DFT results

orthorhombic MnPd5Pt6 [Immm] by r2SCAN → DOS at the Fermi level (SOC included) 1.40 per eV per atom
rhombohedral CoPt3Se8 [R-3m] by r²SCAN+rVV10 → DOS at the Fermi level (SOC included) 0.30 per eV per atom